First-principles data

elementary step *CH3NH → *CH2NH + *H on the Si/Ti-terminated (131) facet of TiSi2 (C54 structure, a < b < c); r2SCAN+rVV10//rev-vdW-DF2 (remark: not checked against measurements); reaction energy with each species adsorbed separately: 0.16 eV
a-SiO2 (4.1 OH/nm²), reaction Ru(chd)(CO)3 → Ru(chd)(CO)2* + CO (Ru(chd)(CO)3 = tricarbonyl(1,3-cyclohexadiene)ruthenium) at a full inhibitor layer of trimethoxy(propyl)silane (bound by Si(nPr)(OMe)3 + H* → SiC5H13O2* + CH4O; 2.8 per nm²), less one molecule per cell,, 1.45 nm² cell, gas at 10 Pa; transition-state theory on ωB97M-V//r2SCAN+rVV10 (remark: not checked against measurements; an unconfirmed saddle; one patch of a glass that a learned potential made; the slab has a lower form; with estimated vibrations); Arrhenius activation energy of the surface reaction starting from the adsorbed state at 250 °C: 1.43 eV; log10 k_fwd (k_fwd in s⁻¹, adsorbed reactant) at 250 °C: -1.2; log10(k_−1/s⁻¹) for the reverse step at 250 °C: 9.3; log10 of the reaction probability at 250 °C: -13.0